{"formula": "HfTi2S6", "sg": "C2/m", "xc": "r²SCAN+D3(BJ)", "mean Ti–neighbor distance (6 nearest neighbors) [Å]": 2.432}